formula & case & theory & remark & net GPC (W, 400 °C) [atoms/nm²] \\
\hline
W growth on W(110) by thermal ALD, half-cycle A: WF6, half-cycle B: N2H4 & doses: 10 Pa for 2 s then 100 Pa for 10 s, with 5 s purges & a mean-field microkinetic model on r2SCAN+rVV10//rev-vdW-DF2 (worse than guessing on published processes) & this model missed its lab check; saturation is unsure, as dense layers rebuild the surface; self-limited growth & 0.27 \\